{"formula": "PtVTe₃S", "sg": "P3m1", "xc": "HSE06+D3(BJ)", "volume [Å³ per atom]": 22.2}
{"formula": "ordered ZnS₀.₈₇₅Se₀.₁₂₅", "sg": "P3m1", "xc": "GGA-PBEsol", "volume [Å³ per atom]": 19.6}
{"formula": "LaPdIrGe₂", "sg": "I4̄m2", "case": "constrained to the LaCoIrGe₂ lattice", "xc": "GGA-PBEsol", "phonon-limited resistivity at 300 K [μΩ cm]": 44.6}
{"formula": "SrCu₂Zn", "sg": "R3̄m", "xc": "vdW-DF-cx", "lowest optical phonon at the zone centre (negative if imaginary) [cm⁻¹]": 86.09}
{"formula": "TiGaAl", "sg": "P4/nmm", "xc": "r²SCAN", "density [g/cm³]": 4.993, "mean distance to the nearest neighbour [Å]": 2.617, "lattice constant a [Å]": 3.762, "lattice constant c [Å]": 6.797, "mean distance from the Ti site to its 9 nearest neighbours [Å]": 2.775}
{"formula": "Mg₆CuGa", "sg": "I4/mmm", "xc": "HSE", "remark": "doubtful: it includes the strain energy of another functional's geometry", "formation energy [eV per atom]": -0.03}
{"formula": "Pd₂CuZn", "sg": "C2/m", "xc": "PET-OMat-S (machine-learned potential)", "bulk modulus [GPa]": 142}
{"formula": "B2 NiMn", "case": "-1.6% uniaxial deformation along [110]", "xc": "GGA-PBEsol", "lowest optical phonon at the zone centre (negative if imaginary) [cm⁻¹]": 254.0}
{"formula": "ZrTi2O6", "sg": "Cm", "xc": "r²SCAN", "lattice constant a [Å]": 9.820, "lattice constant b [Å]": 3.653, "lattice constant c [Å]": 6.625, "density [g/cm³]": 4.516, "mean distance to the nearest neighbour [Å]": 1.882, "β of the conventional cell [°]": 118.9, "experiment": "ZrTi2O6 (srilankite, Pbcn): density = 4.77 g/cm³"}
{"formula": "KAg2PO4", "sg": "I-42m", "xc": "SevenNet-l3i5 (machine-learned potential)", "remark": "without LO-TO splitting", "highest zone-center phonon [cm⁻¹]": 903}
{"formula": "Y₂CoCuC", "sg": "P4/mmm", "xc": "HSE", "lowest optical phonon at the zone centre (negative if imaginary) [cm⁻¹]": 57.43}
{"formula": "CsSrH2F", "sg": "P4/mmm", "case": "on the lattice of CsCaH2F", "xc": "GGA-PBEsol", "remark": "without LO-TO splitting", "highest zone-center phonon [cm⁻¹]": 1317}